Simulation summary

r2SCAN+rVV10 run on bare W(110), reaction HfCp(OMe)3 → C8H13HfO3* + H* (by C-H scission; HfCp(OMe)3 = (cyclopentadienyl)trimethoxohafnium) at a full inhibitor layer of (dimethylamino)trimethylsilane (bound by SiMe3(NMe2) → SiC5H14N* + ½ H2; 2.0 per nm²), 1.48 nm² cell (remark: the inhibitors move aside, over an unknown barrier) finished: Bader charge of the reacting C atom at the transition state = 0.35 e, Bader charge of the reacting H atom at the transition state = -0.10 e
RPBE on r2SCAN geometries run on Ru in P63/mmc, slip by 1/3[1-100] on (0001), under 3% tensile strain along the plane's normal, counting the work against that constant stress (remark: not checked against measurements) finished: unstable stacking fault energy (relaxed only along the normal) = 683 mJ/m², fault energy after the whole slip (relaxed only along the normal) = 433 mJ/m²
ωB97M-V//ωB97X-D3(BJ) run on dissociation of CFClI2⁻ into CFClI and I⁻ in the gas phase (remark: not checked against measurements) finished: dissociation energy at 0 K = 0.56 eV
ωB97X-D3(BJ) run on pre-reactive complex for the protonolysis reaction HfF4 + CH3OH → Hf(CH3O)F3 + HF in the gas phase, spin-zero state finished: H-F distance (bond that the reaction forms) = 2.52 Å, H-F Mayer bond order (bond that the reaction forms) = 0.00
r2SCAN+rVV10 run on free-standing ZrO2 slab (parent phase: monoclinic P21/c, orientation: (010), cation layers: 6), 1 O removed per 27 Å² of each surface, with 2 F added in place of each (remark: the same calculation in HSE06 missed its lab check; the k-mesh can miss a band edge) finished: ionisation energy (from the bulk band edge, mean of both faces) = 8.25 eV
r2SCAN+rVV10 run on polar tetragonal (P4mm) PbTiO3(001) slab between the (001) faces of two short-circuited platinum electrodes, 17 cation planes thick, ending in PbO, fcc Pt strained to fit the film, abrupt single-domain model, with Sr in place of all the outermost cations at its top interface (remark: not checked against measurements; carriers spilled into the film in r2SCAN+rVV10, so barriers and fields reflect a pinned band edge, not the interface) finished: difference between the polarities in the two interfaces' mean electron barrier (polarized up minus down) = -0.84 eV, voltage on the top electrode that makes both polarities equally stable (to first order) = -0.28 V
r2SCAN+rVV10 run on bare TiN(100) slab, tricarbonyl(2,3-dimethylbutadiene)ruthenium adsorbed on a full inhibitor layer of bis(dimethylamino)dimethylsilane (bound by SiMe2(NMe2)2 → SiC4H12N* + C2H6N*; 1.1 per nm²), less one molecule per cell,, surface cell area 1.78 nm² (remark: not checked against measurements) finished: molecular adsorption energy (negative if bound) = -1.70 eV
rev-vdW-DF2 run on AlN(10-10) with all Al on-top sites singly occupied by NH2 and all N on-top sites by H, band of the symmetric C-H stretch of CH3 bonded to Si (3 modes per cell) at the reacting site after the step N-H* + SiMe3(NMe2) → N-SiMe3* + HNMe2, 0.9 nm² surface cell (remark: the product may have lower forms) finished: mean length of the stretching bonds = 1.103 Å